First-principles data

At the HSE06 level, an O vacancy close to the o-Hf0.5Zr0.5O2(100)/a-SiO2 heterointerface (2.1 Å into the amorphous SiO2 from interface 2, at a site bonded to 2 Si) (remark: one site in one model; not converged with the cell's size; this method missed its lab check) shows a transition level above valence band of orthorhombic Hf0.5Zr0.5O2 (+2/0) of 1.46 eV, a transition level below conduction band of orthorhombic Hf0.5Zr0.5O2 (+2/0) of 4.10 eV, a transition level above valence band of amorphous SiO2 (+2/0) of 1.97 eV and a transition level below conduction band of amorphous SiO2 (+2/0) of 5.50 eV.
At the HSE06 on r2SCAN+rVV10 geometries level, a polar o-phase (Pca21) HfO2 (100) film with 8 layers of metal ions and vacuum on both sides (polar axis c, with 2 × (O replaced by 2 F) on each face per 25 Å² cell) (remark: not checked against measurements; the k-mesh can miss a band edge) shows an ionisation energy (mean of both faces) of 10.41 eV, an electron affinity (mean of both faces) of 4.20 eV and a computed band gap (counting any surface states) of 6.21 eV.
According to HSE06 on r2SCAN+rVV10 geometries, As-substituted 2H-MoS2 (P63/mmc, 2.08% of S replaced, N_As = 7.7×10²⁰ cm⁻³) (bulk layered crystal, periodic array of neutral dopants, at the undoped r2SCAN+rVV10 lattice, no spin-orbit coupling) (remark: not checked against measurements) has a Fermi level below the valence band edge (undoped host with as many holes in jellium) of 0.426 eV.
At the HSE06 on r2SCAN geometries level, an O atom (bonded to 1 In and 3 Ga; 3.99 Å from the defect) at an O vacancy holding one H (charge +1; as H on metal; the missing O was bonded to 3 Ga; nearest metals Ga at 1.8 Å, Ga at 2.0 Å, Ga at 2.1 Å, Ga at 2.8 Å and Ga at 3.4 Å) in non-crystalline In–Ga–Zn oxide with [In]:[Ga]:[Zn] = 1:4:1 (remark: such values missed their lab check; a learned potential made the glass) shows a quadrupole coupling C_Q of ¹⁷O of 2.84 MHz.